| crystal | space group | case | method | remark | defect formation energy [eV] |
|---|---|---|---|---|---|
| Ga₇InBa₂ | P4̄m2 | neutral Ba vacancy defect, relative to the pure elements, supercell of 30 atoms | GGA-PBEsol | doubtful | 3.15 |
| Ni8Sn2Sb | Immm | neutral Ni vacancy (10-fold site), 33-atom cell, from the pure elements | HSE06 hybrid DFT | doubtful: it includes the strain energy of another functional's geometry | 0.62 |
| TiNb2WC2 | Pm | neutral Ti interstitial, 24-atom cell, from the pure elements | rev-vdW-DF2 | doubtful: it includes the strain energy of another functional's geometry | 4.91 |
| Cd₇Se₆Te | R3m | neutral Se vacancy defect (site 6 of 6), relative to the pure elements, supercell of 42 atoms | PET-OMat-S+D3(BJ) (machine-learned potential) | - | 2.66 |
| Cu₂AgAu | Pmmm | neutral Cu on the Ag site, relative to the pure elements, supercell of 32 atoms | r2SCAN meta-GGA | - | 0.01 |
| NbTaTi₂C₄ | Pmmm | neutral C vacancy defect (next to 2 Ta and 4 Ti), relative to the pure elements, supercell of 32 atoms | HSE06 hybrid DFT | doubtful: it includes the strain energy of another functional's geometry | 0.86 |
| Zn₄Cu₃Ru | P4/mmm | neutral Ru vacancy defect, relative to the pure elements, supercell of 32 atoms | PET-OMat-S (machine-learned potential) | - | 0.34 |
| rubidium hexachlorotechnetate | Fm3̄m | neutral Cl vacancy defect, relative to the pure elements, supercell of 36 atoms | DFT-LDA | - | 2.85 |